Simulation summary

* YFe₂B₆ [Immm]: r2SCAN ΔE_f -0.45 eV per atom
* Hg₄In₅Se [R3̄m]: r2SCAN+rVV10 bulk modulus 41 GPa
* Tl₂GeS₃ [P1̄]: HSE06 calculated bandgap 2.60 eV; vs experimental value: band gap = 2.3 eV
* InSb2Se3 [P-3m1]: r2SCAN+rVV10 shear modulus G 11 GPa, Young's modulus 30 GPa
* Nb₂Co₃Ge(112̄2) [P6₃/mmc], non-spin-polarized: PBEsol vacuum work function 4.52 eV
* Sr₂V₃O₉ [Cc]: r2SCAN+rVV10 V/N 13.0 Å3/atom
* CaZrGeO₅ [P1̄]: PBE0 calculated bandgap 6.44 eV
* WIn₃₁Sn₁₆S₁₆ [P2]: r2SCAN+rVV10 bulk modulus 43 GPa
* antifluorite Rb₂O(211): r2SCAN surface energy γ 0.30 J/m²
* TlBiO₃(100) [Pna2₁]: r2SCAN+rVV10 (remark: about 0.6 eV less on a face of like energy) VBM depth below vacuum (semi-local functional) 6.30 eV, semilocal EA 4.63 eV
* Sr₃Rh₈B₆ [Fmmm]: r2SCAN D_calc 8.04 g/cm³, energy relative to the most stable decomposition products -2 meV atom⁻¹, cohesive energy (E_coh) 5.68 eV per atom, density of states at the Fermi energy 0.27 per eV per atom
* rock-salt ZrN [Fm-3m]: r2SCAN equilibrium crystal shape (ECS) elongation 1, particle flatness (Wulff model) 1, percentage of total facet area from the dominant form in the equilibrium morphology 92.6 %, average surface energy of the equilibrium crystal shape 1.62 J/m², energy of formation of a 5 nm nanocrystal -1.759 eV per atom, Wulff crystal sphericity 0.82
* PrTh(0001) [R3̄m]: RPBE E_ad of H using RPBE -0.60 eV, E_ad of O using RPBE -2.14 eV, ΔE_H* − ΔE_O* (RPBE) 1.54 eV
* SrBiO₃ [P2₁/c]: the study of doping limits (r2SCAN, against HSE06's band edges) n-type doping limit below the conduction band minimum 0.55 eV, p-type Fermi-level pinning energy above the valence-band maximum 0.21 eV
* Tb₂Se₃ [Pnma]: r2SCAN+rVV10 D_calc 7.53 g/cm³, energy relative to the most stable decomposition products -68 meV atom⁻¹
* Li₂ZrN₂(0001) [P3̄m1]: r2SCAN surface energy γ 0.54 J/m²